First-principles data

When the initial uptake of Mo(CO)6 after the inhibitor trimethoxy(phenyl)silane (100 Pa; a full layer wherever it stays) on bare Mo(110) versus amorphous SiO2 with 4.1 OH per nm² (precursor at 10 Pa) is calculated with transition-state theory on optB88-vdW//r2SCAN+rVV10 (no better than guessing on published processes) (remark: r2SCAN+rVV10 missed its lab check on sticking probabilities; first steps on ideal surfaces, not a film's selectivity; one patch of a glass that a learned potential made; the slab has a lower form; this approach missed its lab check on selectivity; uptake on Mo(110) is rough), the log10[uptake rate on Mo(110) / uptake rate on SiO2] at 150 °C is 7.1, the log10[uptake rate on Mo(110) / uptake rate on SiO2] at 250 °C is 8.3 and the log10[uptake rate on Mo(110) / uptake rate on SiO2] at 350 °C is 7.5.